Relaxed structures from a DFT study of one Re atom on free-standing monolayer 1T-PtS2 with two S vacancies, one in each face and as close as they can be

They can include metastable forms and reference structures, such as a clean host or a free molecule. Learned potentials proposed many of the starting structures, and made any amorphous part.

A slab (Pt16ReS30, net moment 1 μB), relaxed in r2SCAN+rVV10:
47
Lattice="14.0943 0 0 -7.0471 12.206 0 0 0 16" pbc="T T F"
S 4.506 2.604 6.635
S 0.845 2.467 6.725
S 7.937 2.54 6.718
S 11.382 2.55 6.662
S -0.887 5.585 6.673
S 2.643 5.595 6.702
S 6.166 5.607 6.718
S 9.689 5.596 6.708
S -2.656 8.649 6.673
S 7.897 8.585 6.662
S 0.891 8.654 6.668
S 4.442 8.702 6.732
S -4.49 11.708 6.725
S -0.882 11.701 6.702
S 2.708 11.705 6.732
Pt 2.668 1.543 7.93
Pt 0.867 4.557 7.925
Pt 11.45 4.572 7.94
Pt -0.881 7.631 7.911
Pt 2.654 7.647 7.933
Pt 9.682 7.633 7.939
Pt -2.669 10.682 7.925
Pt 0.9 10.684 7.933
Pt 6.174 1.528 7.956
Pt 9.693 1.523 7.982
Pt 13.17 1.495 8.01
Pt 4.408 4.586 7.956
Pt 7.93 4.58 7.954
Pt 6.164 7.636 7.982
Pt 4.452 10.71 8.031
Pt 7.878 10.661 8.009
S 4.393 0.503 9.191
S 7.928 0.492 9.215
S 11.46 0.506 9.246
S -0.886 3.561 9.168
S 2.63 3.557 9.191
S 6.168 3.563 9.201
S 9.693 3.568 9.208
S -2.627 6.623 9.185
S 0.872 6.611 9.163
S 4.389 6.623 9.215
S 7.934 6.614 9.208
S -4.409 9.661 9.168
S -0.888 9.659 9.163
S 2.617 9.65 9.192
S 6.166 9.675 9.246
Re 0.913 0.529 9.365

A slab (Pt16ReS30, net moment 1 μB), relaxed in r2SCAN+rVV10:
47
Lattice="14.0943 0 0 -7.0471 12.206 0 0 0 16" pbc="T T F"
S 11.375 2.474 6.641
S 0.966 2.607 6.736
S 4.63 2.656 6.724
S -0.849 5.582 6.809
S 2.684 5.631 6.798
S 9.758 5.609 6.838
S 6.241 5.661 6.817
S 7.928 8.636 6.768
S -2.666 8.683 6.793
S 0.864 8.661 6.804
S -0.89 11.729 6.828
S 2.654 11.688 6.845
S -4.536 11.782 6.795
S 7.98 2.549 6.851
S 4.42 8.7 6.851
Pt 12.667 0.503 7.099
Pt 2.725 1.625 7.925
Pt -2.578 4.512 8.04
Pt 0.936 4.607 8.044
Pt 4.478 4.631 8.039
Pt -0.901 7.643 8.042
Pt -2.722 10.737 8.015
Pt 9.71 1.527 8.091
Pt 6.207 1.55 8.089
Pt 7.984 4.612 8.067
Pt 2.645 7.643 8.055
Pt -4.414 7.683 8.052
Pt 6.199 7.697 8.084
Pt 0.857 10.681 8.078
Pt 7.718 10.937 8.051
Pt 4.369 10.648 8.184
Re 0.249 1.428 8.559
S -4.524 9.776 9.225
S 11.527 0.505 9.307
S 4.357 0.566 9.254
S -0.738 3.404 9.327
S 2.729 3.598 9.278
S 6.217 3.609 9.309
S 9.749 3.557 9.305
S -2.637 6.587 9.278
S 0.872 6.625 9.296
S 4.424 6.659 9.316
S 7.953 6.656 9.313
S 2.571 9.624 9.343
S -0.95 9.686 9.277
S 6.174 9.746 9.332
S 7.946 0.499 9.359

A slab (Pt16ReS30, net moment 1 μB), relaxed in r2SCAN+rVV10:
47
Lattice="14.0943 0 0 -7.0471 12.206 0 0 0 16" pbc="T T F"
Pt 6.161 11.77 6.613
S 0.891 2.547 6.783
S 4.462 2.6 6.844
S 11.442 2.599 6.815
S -0.879 5.628 6.84
S -2.638 8.671 6.846
S -4.425 11.722 6.827
S 7.946 2.574 6.888
S 2.655 5.612 6.858
S 6.174 5.627 6.887
S 9.685 5.628 6.875
S 0.894 8.678 6.851
S 4.435 8.696 6.876
S 7.924 8.663 6.876
S -0.866 11.733 6.852
S 2.683 11.731 6.869
Pt 2.597 1.5 8.033
Re -0.918 1.603 7.98
Pt 6.161 1.55 8.121
Pt 9.723 1.559 8.118
Pt -2.638 4.613 8.102
Pt 0.884 4.589 8.075
Pt 4.394 4.586 8.127
Pt 7.93 4.61 8.134
Pt -4.401 7.673 8.114
Pt -0.871 7.659 8.097
Pt 2.658 7.654 8.097
Pt 6.185 7.686 8.139
Pt -6.121 10.749 8.081
Pt -2.643 10.713 8.076
Pt 0.9 10.713 8.101
Pt 4.415 10.705 8.143
S 4.35 0.536 9.314
S 2.61 3.522 9.323
S -2.63 6.647 9.348
S 0.889 6.627 9.335
S -4.393 9.725 9.338
S -0.872 9.693 9.343
S 7.948 0.538 9.353
S 11.525 0.523 9.387
S -0.857 3.595 9.371
S 6.164 3.583 9.377
S 9.707 3.592 9.371
S 4.408 6.641 9.362
S 7.939 6.651 9.379
S 2.633 9.674 9.369
S 6.213 9.761 9.355

A slab (Pt16ReS30, net moment 5 μB), relaxed in r2SCAN+rVV10:
47
Lattice="14.0943 0 0 -7.0471 12.206 0 0 0 16" pbc="T T F"
Pt 6.14 11.789 6.613
S 0.87 2.567 6.784
S 4.441 2.62 6.845
S 11.419 2.619 6.815
S -0.901 5.647 6.841
S -2.659 8.691 6.847
S -4.446 11.742 6.827
S 7.924 2.595 6.89
S 2.634 5.631 6.859
S 6.153 5.647 6.888
S 9.663 5.648 6.877
S 0.872 8.698 6.852
S 4.414 8.716 6.877
S 7.903 8.682 6.877
S -0.887 11.753 6.854
S 2.661 11.75 6.87
Pt 2.576 1.519 8.033
Re 13.155 1.624 7.979
Pt 6.14 1.57 8.123
Pt 9.702 1.579 8.12
Pt -2.659 4.633 8.103
Pt 0.864 4.609 8.076
Pt 4.373 4.606 8.128
Pt 7.909 4.63 8.136
Pt -4.423 7.693 8.116
Pt -0.892 7.679 8.098
Pt 2.637 7.674 8.098
Pt 6.163 7.706 8.141
Pt -2.664 10.733 8.077
Pt 0.878 10.732 8.103
Pt 4.394 10.725 8.144
Pt -6.142 10.769 8.081
S 4.329 0.555 9.316
S 2.588 3.541 9.325
S 0.868 6.647 9.336
S -2.652 6.666 9.349
S -4.415 9.745 9.339
S -0.894 9.713 9.344
S 11.504 0.543 9.387
S 7.927 0.558 9.354
S -0.878 3.613 9.371
S 6.143 3.603 9.379
S 9.686 3.612 9.372
S 4.387 6.661 9.364
S 7.918 6.671 9.381
S 2.612 9.694 9.37
S 6.192 9.781 9.355

A slab (Pt16ReS30, net moment 3 μB), relaxed in r2SCAN+rVV10:
47
Lattice="14.0943 0 0 -7.0471 12.206 0 0 0 16" pbc="T T F"
S 0.93 2.6 6.276
S 11.266 2.647 6.294
S 4.43 2.611 6.44
S 7.692 2.659 6.353
S -4.483 11.654 6.404
S -0.94 5.595 6.473
S 9.656 5.61 6.474
S 2.646 5.681 6.46
S 6.08 5.69 6.473
S -2.657 8.637 6.458
S 7.901 8.573 6.506
S 0.888 8.684 6.483
S -0.88 11.719 6.468
S 4.441 8.8 6.594
S 2.793 11.713 6.575
Pt 0.045 0.72 7.238
Pt 2.642 1.548 7.526
Pt 9.585 1.621 7.566
Pt 6.112 1.552 7.719
Pt 0.827 4.561 7.663
Pt 4.359 4.614 7.72
Pt 7.85 4.619 7.69
Pt 11.381 4.579 7.733
Pt -0.887 7.643 7.711
Pt 9.682 7.619 7.737
Pt -2.675 10.681 7.683
Pt 0.914 10.722 7.726
Pt 2.643 7.693 7.752
Pt 6.149 7.675 7.808
Pt 7.908 10.603 7.789
Pt 4.541 10.788 7.986
Re 12.2 1.658 8.15
S 4.297 0.514 8.908
S 7.937 0.578 8.921
S 2.575 3.508 8.877
S 9.571 3.568 8.929
S 0.87 6.602 8.935
S -0.888 9.694 8.938
S -0.935 3.515 9.016
S 6.113 3.596 8.961
S -2.639 6.611 8.977
S 4.367 6.639 9.013
S 7.916 6.61 9.006
S -4.369 9.646 8.967
S 2.616 9.698 9.025
S 6.258 9.678 9.121
S 11.545 0.312 9.724

A slab (Pt16ReS30, net moment 1 μB), relaxed in r2SCAN+rVV10:
47
Lattice="14.0943 0 0 -7.0471 12.206 0 0 0 16" pbc="T T F"
S 7.697 2.621 6.442
S 6.077 5.575 6.506
S 9.631 5.63 6.52
S 7.864 8.585 6.486
S -2.671 8.685 6.543
S 4.416 2.553 6.572
S 11.353 2.621 6.56
S -0.921 5.629 6.619
S 2.559 5.582 6.607
S 0.867 8.689 6.599
S 4.379 8.719 6.613
S -4.523 11.715 6.599
S -0.883 11.715 6.606
S 0.772 2.472 6.748
S 2.796 11.709 6.762
Pt 2.616 1.542 7.787
Pt 9.585 1.59 7.788
Pt 4.345 4.571 7.818
Pt 7.853 4.592 7.753
Pt 11.354 4.701 7.84
Pt 6.133 7.597 7.784
Pt -0.91 7.685 7.829
Pt 2.618 7.657 7.841
Pt 9.634 7.677 7.778
Pt 7.872 10.626 7.841
Pt -2.696 10.707 7.808
Pt 6.122 1.532 7.853
Pt 0.813 4.582 7.91
Pt 0.9 10.709 7.866
Pt 4.534 10.629 8.041
Pt 0.029 0.885 8.274
Re 11.991 2.131 8.655
S 7.895 6.608 9.026
S -4.444 9.684 9.027
S 4.335 0.507 9.081
S 7.939 0.554 9.079
S 2.6 3.538 9.097
S 6.126 3.592 9.053
S 9.623 3.602 9.108
S 4.375 6.61 9.065
S -2.712 6.728 9.072
S 0.846 6.669 9.098
S 6.269 9.521 9.12
S -0.914 9.709 9.069
S 2.577 9.631 9.151
S -0.998 3.937 9.402
S 12.319 0.074 9.558

A slab (Pt16ReS30, net moment 5 μB), relaxed in r2SCAN+rVV10:
47
Lattice="14.0943 0 0 -7.0471 12.206 0 0 0 16" pbc="T T F"
S 0.813 2.51 6.613
S 4.38 2.579 6.634
S 11.389 2.564 6.631
S -0.937 5.618 6.631
S 2.588 5.615 6.649
S -2.702 8.679 6.622
S 0.843 8.683 6.624
S -4.531 11.729 6.646
S -0.928 11.732 6.64
S 7.891 2.566 6.668
S 6.117 5.625 6.659
S 9.634 5.624 6.654
S 4.388 8.729 6.686
S 7.85 8.689 6.662
S 2.672 11.731 6.677
Pt 6.117 1.548 7.906
Pt 2.596 1.552 7.859
Pt 9.658 1.552 7.927
Pt 0.816 4.588 7.883
Pt 4.348 4.6 7.901
Pt 7.877 4.606 7.906
Pt 11.398 4.614 7.9
Pt -0.929 7.666 7.867
Pt 2.605 7.668 7.88
Pt 6.118 7.668 7.925
Pt 9.631 7.671 7.887
Pt -2.721 10.716 7.863
Pt 0.859 10.716 7.875
Pt 7.827 10.698 7.918
Re 13.145 1.621 8.018
Pt 4.43 10.73 7.966
S 4.326 0.53 9.127
S 7.888 0.529 9.145
S 2.574 3.565 9.133
S 0.826 6.635 9.113
S 4.347 6.64 9.149
S -2.688 6.656 9.127
S -4.437 9.698 9.125
S -0.932 9.695 9.115
S 11.424 0.525 9.216
S -0.943 3.619 9.186
S 6.112 3.588 9.152
S 9.64 3.599 9.163
S 7.884 6.643 9.156
S 2.546 9.665 9.157
S 6.136 9.717 9.172
Pt 0.798 0.571 9.387

A slab (Pt16ReS30, net moment 3 μB), relaxed in r2SCAN+rVV10:
47
Lattice="14.0943 0 0 -7.0471 12.206 0 0 0 16" pbc="T T F"
S 1.008 2.661 6.391
S -4.43 11.686 6.506
S 11.215 2.619 6.611
S 4.594 2.665 6.569
S 2.677 5.685 6.626
S 7.917 8.521 6.643
S 7.934 2.556 6.742
S -0.947 5.6 6.671
S 6.168 5.646 6.677
S 9.654 5.603 6.709
S -2.671 8.637 6.661
S 0.855 8.686 6.696
S -0.89 11.718 6.683
S 4.405 8.756 6.75
S 2.658 11.718 6.829
Pt 0.309 0.783 7.55
Pt 2.75 1.617 7.623
Pt 0.852 4.569 7.835
Pt 7.899 10.6 7.821
Pt 6.146 1.551 7.94
Pt 4.403 4.629 7.896
Pt -0.908 7.638 7.921
Pt 9.675 7.629 7.945
Pt 2.625 7.673 7.938
Pt -2.704 10.695 7.868
Pt 7.894 4.608 7.963
Pt 11.386 4.61 7.963
Pt 6.151 7.671 7.963
Pt 0.845 10.691 7.982
Pt 9.608 1.546 8.078
Pt 4.409 10.739 8.117
Re 12.397 1.663 8.249
S 2.625 3.526 9.019
S 4.295 0.55 9.058
S 0.858 6.591 9.14
S -4.45 9.692 9.102
S -0.905 3.571 9.198
S 6.121 3.595 9.192
S -2.644 6.638 9.205
S 4.369 6.649 9.19
S 7.899 6.633 9.206
S -0.96 9.669 9.174
S 6.219 9.73 9.17
S 7.834 0.507 9.264
S 9.622 3.619 9.284
S 2.498 9.602 9.29
S 11.183 0.41 9.609

A slab (Pt16ReS30, net moment 3 μB), relaxed in r2SCAN+rVV10:
47
Lattice="14.0943 0 0 -7.0471 12.206 0 0 0 16" pbc="T T F"
S 4.494 2.626 6.633
S 0.834 2.489 6.723
S 7.925 2.563 6.715
S 11.371 2.572 6.66
S -0.898 5.608 6.67
S 2.632 5.618 6.7
S 6.155 5.631 6.716
S 9.677 5.62 6.705
S 7.886 8.613 6.663
S -2.668 8.672 6.671
S 0.879 8.677 6.665
S 4.431 8.725 6.731
S -4.503 11.731 6.726
S -0.895 11.724 6.7
S 2.696 11.728 6.73
Pt 2.658 1.566 7.928
Pt 0.855 4.58 7.922
Pt 11.438 4.594 7.936
Pt -0.892 7.654 7.908
Pt 2.642 7.669 7.93
Pt 9.67 7.657 7.938
Pt -2.68 10.705 7.924
Pt 0.888 10.707 7.93
Pt 9.682 1.546 7.979
Pt 13.159 1.517 8.008
Pt 6.162 1.551 7.953
Pt 4.397 4.609 7.953
Pt 7.918 4.604 7.95
Pt 6.152 7.66 7.981
Pt 4.441 10.733 8.03
Pt 7.866 10.687 8.015
S 4.382 0.526 9.19
S 7.917 0.516 9.212
S 11.448 0.529 9.244
S -0.898 3.583 9.165
S 2.619 3.58 9.189
S 6.156 3.586 9.198
S 9.681 3.591 9.205
S -2.639 6.645 9.182
S 0.86 6.634 9.159
S 4.377 6.646 9.213
S 7.923 6.636 9.206
S -4.419 9.683 9.169
S -0.899 9.682 9.16
S 2.605 9.673 9.19
S 6.153 9.698 9.247
Re 0.903 0.558 9.367

A slab (Pt16ReS30, net moment 1 μB), relaxed in r2SCAN+rVV10:
47
Lattice="14.0943 0 0 -7.0471 12.206 0 0 0 16" pbc="T T F"
S 0.819 2.493 6.612
S 11.398 2.545 6.628
S 4.387 2.562 6.631
S -0.93 5.601 6.629
S 2.594 5.598 6.646
S -2.695 8.662 6.62
S 0.849 8.666 6.622
S -4.525 11.712 6.645
S -0.921 11.715 6.637
S 7.898 2.549 6.664
S 6.123 5.608 6.656
S 9.641 5.607 6.651
S 4.395 8.712 6.684
S 7.856 8.673 6.661
S 2.679 11.713 6.675
Pt 2.603 1.535 7.857
Pt 6.124 1.531 7.902
Pt 9.665 1.534 7.924
Pt 0.823 4.572 7.881
Pt 4.354 4.583 7.899
Pt 7.884 4.589 7.902
Pt 11.405 4.597 7.897
Pt -0.923 7.649 7.865
Pt 2.611 7.651 7.878
Pt 6.125 7.651 7.923
Pt 9.637 7.654 7.885
Pt -2.714 10.699 7.86
Pt 0.866 10.699 7.873
Pt 7.833 10.681 7.919
Re 13.153 1.603 8.019
Pt 4.437 10.712 7.966
S 4.333 0.513 9.124
S 7.895 0.513 9.141
S 2.581 3.548 9.131
S 6.119 3.571 9.148
S -2.682 6.638 9.124
S 0.832 6.619 9.111
S 4.354 6.622 9.147
S -4.429 9.68 9.124
S -0.926 9.678 9.113
S 11.431 0.508 9.215
S -0.937 3.603 9.184
S 9.647 3.581 9.159
S 7.891 6.625 9.153
S 2.552 9.648 9.155
S 6.142 9.698 9.172
Pt 0.808 0.554 9.388
